| Crystal | Case | Theory | Remark | Log10 of the desorption rate constant in s⁻¹ (200 °C) | Log10 of the desorption rate constant in s⁻¹ (300 °C) | Log10 of the desorption rate constant in s⁻¹ (400 °C) |
|---|---|---|---|---|---|---|
| HCl adsorbed on Mo(321) | - | detailed balance with unit sticking on rev-vdW-DF2 | this method missed its lab check on binding energies; some starts fell apart, so it may be short-lived | 10.5 | 11.2 | 11.6 |
| AlF adsorbed on Rh(211) | - | detailed balance with unit sticking on r²SCAN+rVV10//rev-vdW-DF2 | the same calculation in rev-vdW-DF2 missed its lab check on binding energies; the slab's lower magnetic state isn't used | -31.1 | -23.0 | -17.3 |
| CH3CH2CH3/t-MoSi2(112) (Si-terminated) | - | detailed balance with unit sticking on rev-vdW-DF2 | this method missed its lab check on binding energies | 12.1 | 12.5 | 12.7 |
| Ru(tmm)(CO)3 adsorbed on Ru(0001) | tmm: trimethylenemethane | detailed balance with unit sticking on optB88-vdW//rev-vdW-DF2 | the same calculation in rev-vdW-DF2 missed its lab check on binding energies; some starts fell apart, so it may be short-lived | -16.4 | -10.3 | -6.1 |
| Ru(C6H6)(chd) adsorbed on Ru/Si-terminated CsCl-type RuSi(110) | chd: 1,3-cyclohexadiene | detailed balance with unit sticking on rev-vdW-DF2 | this method missed its lab check on binding energies | 9.1 | 10.6 | 11.5 |
| SiCl3OCH(CH3)2* on Si/Ti-terminated Ti5Si3(0001) | - | detailed balance with unit sticking on r²SCAN+rVV10//rev-vdW-DF2 | the same calculation in rev-vdW-DF2 missed its lab check on binding energies; run without spin, with rev-vdW-DF2's change with spin added; the program warned about an electronic state; some starts fell apart, so it may be short-lived | -8.6 | -4.0 | -0.8 |
| NHNH* on Hf/N-terminated HfN(100) | - | detailed balance with unit sticking on r²SCAN+rVV10//rev-vdW-DF2 | the same calculation in rev-vdW-DF2 missed its lab check on binding energies; the program warned about an electronic state | -19.7 | -13.4 | -8.9 |
| SiH3Cl/Ir(111) | - | detailed balance with unit sticking on rev-vdW-DF2 | this method missed its lab check on binding energies; some starts fell apart, so it may be short-lived | 11.1 | 11.7 | 12.1 |
| NH3/Cu(111) | - | detailed balance with unit sticking on RPBE//rev-vdW-DF2 | the same calculation in rev-vdW-DF2 missed its lab check on binding energies | 13.5 | 13.7 | 13.8 |
| SiH3F* on Ni/Si-terminated NiSi(111) | - | detailed balance with unit sticking on rev-vdW-DF2 | this method missed its lab check on binding energies | 12.0 | 12.4 | 12.7 |
| atomic Cl adsorbed on Si-terminated MnP-type RhSi(011) (axes b < a < c) | - | detailed balance with unit sticking on r²SCAN+rVV10//rev-vdW-DF2 | the same calculation in rev-vdW-DF2 missed its lab check on binding energies | -25.2 | -18.3 | -13.5 |
| CH3NC(CH3)NCH2* on Al/Ni-terminated NiAl(110) | - | detailed balance with unit sticking on r²SCAN+rVV10//rev-vdW-DF2 | the same calculation in rev-vdW-DF2 missed its lab check on binding energies | -9.0 | -4.1 | -0.7 |